NbPtGe (space group Pnma), (001) surface, 3.7 Å film; optB88-vdW; electron work function 4.4 eV
La3Co2Ni4 (space group C2/m), (010) surface, 4.0 Å film; PBEsol; electron work function 3.3 eV
intermetallic NbMo4, (010) slab, slab thickness ca. 9 Å, Miller indices {110} referred to the underlying cubic lattice; PBEsol; electron work function 4.6 eV
calcium tungsten nitride Ca2W2N5 (space group No. 12), (0 0 1)-oriented surface, 11.4-Å-thick slab; r²SCAN+D3(BJ); electron work function 2.7 eV
CaMgPd (space group Pnma), (001) surface, 12.6 Å film; r2SCAN; electron work function 2.8 eV
intermetallic Co3Cu2Al8(1 1 0) (space group No. 65), 19.6-Å-thick slab; v2-sregTM; electron work function 4.3 eV
Pt2Sn5 (space group R-3m), (10-11) surface, 11.7 Å film; r²SCAN+SOC; electron work function 4.3 eV
Ba2LuWO6 (space group Fm-3m), (110) surface, 11.7 Å film; N12; electron work function 3.2 eV
intermetallic Y3Au5(10-10) (space group No. 189), 6.3-Å-thick slab; r2SCAN; electron work function 3.5 eV
intermetallic Mg4Y3Cu2, (001) slab, ~8 Å thick, indexed on the ordered crystal's axes, outermost Y replaced by La; PBEsol; electron work function 2.9 eV
intermetallic Au3Cu2, (001) slab, approximately 13 Å in thickness, {111}-oriented in the parent tetragonal frame, palladium in place of the outermost gold; r2SCAN; electron work function 4.6 eV
intermetallic Hf2Rh2Au(1 0 0) (space group No. 127), 7.4-Å-thick slab; PBEsol; electron work function 4.0 eV
rubidium nickel antimonide Rb2NiSb2 (space group No. 63), (1 0 0)-oriented surface, 11.0-Å-thick slab; r²SCAN+rVV10; electron work function 3.0 eV
intermetallic La4InGa2(10-11) (space group No. 166), 13.4-Å-thick slab; r2SCAN; electron work function 2.6 eV
SrLaAgIn, (110) film, about 8 Å thick, with Al for the outermost In; HSE06; electron work function 3.1 eV
intermetallic TaZn8(1 0 0) (space group No. 139), 8.2-Å-thick slab; r2SCAN; electron work function 4.2 eV
intermetallic Cu3Sn(1 1 1) (space group No. 221), 8.8-Å-thick slab; LDA; electron work function 4.8 eV
intermetallic Rh3CuZn2, (010) slab, ~13 Å slab cut parallel to {110} of the cubic parent structure, with Au occupying the outermost Cu sites; HSEsol; electron work function 5.3 eV
TiNiCuAl (space group F-43m), (110) surface, 10.4 Å film; r2SCAN; electron work function 4.3 eV
CaMgYZn (space group P4mm), (110) surface, 12.6 Å film; HSE12s; electron work function 3.2 eV
intermetallic YNiAl3(0 1 0) (space group No. 62), 8.0-Å-thick slab; PBEsol; electron work function 4.1 eV
ordered MnAs0.5Sb0.5(11-20) (space group No. 187), 7.5-Å-thick slab; r2SCAN; electron work function 4.6 eV
calcium aluminum fluoride Ca2AlF8, (100) slab, ~13 Å thick, indexed on the ordered crystal's axes, outermost Ca replaced by Ba; HISS; electron work function 7.9 eV
Pt2Pd3Cu (space group P4/mmm), (110) surface, 3.9 Å film; HSEsol; electron work function 5.4 eV
intermetallic WRhPt(1 0 0) (space group No. 107), 5.5-Å-thick slab; PBEsol; electron work function 4.7 eV
intermetallic Ca2Ni2Zn(1 0 0) (space group No. 71), 6.1-Å-thick slab; LDA; electron work function 3.3 eV
intermetallic Rh5Al(1 1 0) (space group No. 123), 7.7-Å-thick slab; r2SCAN; electron work function 5.0 eV
Nb2Ni (space group I4/mcm), (100) surface, 12.3 Å film; PBEsol; electron work function 3.8 eV
CsRbTlBi, (010) film, about 9 Å thick (on the ordered crystal's own axes), with K for the outermost Rb; TM; electron work function 2.2 eV
lanthanum copper tin antimonide LaCu2SnSb (space group No. 129), (1 1 0)-oriented surface, 4.4-Å-thick slab; BEEF-vdW (remark: doubtful: the cells may differ in a second way, such as a distortion that only some of them made, so their differences needn't come from the stated change); electron work function 4.2 eV
intermetallic YAgAl(11-20) (space group No. 187), 9.1-Å-thick slab; HSE12s (remark: doubtful: the cells may differ in a second way, such as a distortion that only some of them made, so their differences needn't come from the stated change); electron work function 3.8 eV
intermetallic AuCu4(1 1 0) (space group No. 87), 8.3-Å-thick slab; PBEsol; electron work function 4.5 eV